Computed values

| Crystal | System | Method | Remark | Result |
|---|---|---|---|---|
| SiH$_{3}$Cl adsorbed on Si-terminated tetragonal WSi$_{2}$(112) precovered with 4.0 N(CH$_{3}$)$_{2}$ per nm² | slab cell with a surface area of 1.24 nm² | rev-vdW-DF2 | this method missed its lab check on clean surfaces | adsorption energy (negative values indicate binding) -0.31 eV; ΔE$_{ads}$ relative to the clean surface (positive = weaker adsorption) 0.03 eV |
| BCl$_{3}$ on clean tetragonal SrTiO$_{3}$(001) with an outermost TiO$_{2}$ layer | undissociated, 0.83 molecules/nm² | RPBE-D3//r²SCAN+rVV10 | not checked against measurements; the real surface's reconstruction is left out | E$_{ads}$ (negative for stable adsorption) -2.05 eV |
| adsorbed CH$_{3}$OH on Me-amd-precovered (2.5 nm⁻²) Ir(111) | 1.61 nm² cell, Me-amd: N,N'-dimethylacetamidinate | r²SCAN+rVV10//rev-vdW-DF2 | the same calculation in rev-vdW-DF2 missed its lab check on clean surfaces | adsorption energy (negative values indicate binding) -0.75 eV |
| Al(N(CH3)2)2Cl adsorbed on Al-terminated D023-ZrAl3(110) | - | optB88-vdW//rev-vdW-DF2 | the same calculation in rev-vdW-DF2 missed its lab check | adsorption energy (negative values indicate binding) -3.02 eV; formation energy E$_{f}$ with respect to solid aluminum and gaseous CH$_{4}$, NH$_{3}$, HCl and H$_{2}$ -1.16 eV |